With ωB97X-D3(BJ), we obtain for gaseous AlHCl2 (name: dichlorohydridoaluminium) a charge on the Al atom from Hirshfeld population analysis (HPA) of 0.53 e, a charge on the H atom from Hirshfeld population analysis (HPA) of -0.13 e and a charge on each chlorine atom by Hirshfeld partitioning of -0.20 e. With ωB97X-D3(BJ), we obtain for gaseous Al(tBu)Cl2⁺ (doublet, cation of: (tert-butyl)dichloroaluminium) a charge on the Al atom from Hirshfeld population analysis (HPA) of 0.62 e, a Hirshfeld charge q(tBu) of 0.57 e, a charge on each chlorine atom by Hirshfeld partitioning of -0.09 e, a Hirshfeld spin population on the Al atom of 0.14, a Hirshfeld spin population on the tert-butyl ligand of 0.80 and a Hirshfeld spin on each Cl of 0.03. Calculations on gaseous Al(CF3)2⁻ (singlet, anion of: bis(trifluoromethyl)aluminium) with ωB97X-D3(BJ) yield a charge on the Al atom from Hirshfeld population analysis (HPA) of -0.09 e and a Hirshfeld charge on each trifluoromethyl ligand of -0.46 e. Calculations on gaseous AlMe2(CH2tBu)⁺ (doublet, cation of: dimethyl(neopentyl)aluminium) with ωB97X-D3(BJ) yield a charge on the Al atom from Hirshfeld population analysis (HPA) of 0.63 e, a stockholder (Hirshfeld) charge on each methyl ligand of -0.08 e, a Hirshfeld charge on the neopentyl ligand of 0.52 e, a Hirshfeld spin population on the Al atom of 0.13, a Hirshfeld spin population per CH3 ligand of 0.04 and a Hirshfeld spin population on the neopentyl ligand of 0.77. With ωB97X-D3(BJ), we obtain for gaseous Al(NH3)⁻ (triplet, in loosely held pieces, anion of: amminealuminium) a charge on the Al atom from Hirshfeld population analysis (HPA) of -0.94 e and a Hirshfeld spin population on the Al atom of 1.91. Calculations on gaseous AlI2 (name: aluminium diiodide) with ωB97X-D3(BJ) yield a charge on the Al atom from Hirshfeld population analysis (HPA) of 0.28 e, a charge on each iodine atom by Hirshfeld partitioning of -0.14 e, a Hirshfeld spin population on the Al atom of 0.70 and a Hirshfeld spin on each I of 0.15. Calculations on gaseous AlMe2(dmp) (name: (3-dimethylaminopropyl)dimethylaluminium) with ωB97X-D3(BJ) yield a charge on the Al atom from Hirshfeld population analysis (HPA) of 0.42 e, a stockholder (Hirshfeld) charge on each methyl ligand of -0.25 e and a Hirshfeld charge on the 3-dimethylaminopropyl ligand of 0.07 e. With ωB97X-D3(BJ), we obtain for gaseous AlMe2Ph⁻ (doublet, anion of: dimethyl(phenyl)aluminium) a charge on the Al atom from Hirshfeld population analysis (HPA) of 0.12 e, a stockholder (Hirshfeld) charge on each methyl ligand of -0.34 e, a Hirshfeld charge on the phenyl ligand of -0.45 e, a Hirshfeld spin population on the Al atom of 0.72, a Hirshfeld spin population per CH3 ligand of 0.08 and a Hirshfeld spin population on the phenyl ligand of 0.12.